When Lu3Au3Bi2Sb2 [I213] (temperature: 600, bands: hse06, carriers: holes, doping: 19) is calculated with phonons at Γ and the response to a field (r2SCAN+rVV10), the static permittivity, as AMSET was given it is 37.2 and the polar phonon's effective energy is 12 meV.

We ran phonons at Γ and the response to a field (r2SCAN) on Ga3SiAs3 [R3] (temperature: 300, bands: hse06, carriers: electrons, doping: 18) and found that its static permittivity, as AMSET was given it is 13.7 and its polar phonon's effective energy is 34 meV.

We ran phonons at Γ and the response to a field (r2SCAN) on Pb2P2Se6 [R-3] (temperature: 600, bands: hse06, carriers: holes, doping: 19) and found that its static permittivity, as AMSET was given it is 18.3 and its polar phonon's effective energy is 14 meV.

When BaLaThCu3Bi4 [Cc] (temperature: 300, bands: hse06, carriers: holes, doping: 19) is calculated with phonons at Γ and the response to a field (r2SCAN+rVV10), the static permittivity, as AMSET was given it is 32.2 and the polar phonon's effective energy is 13 meV.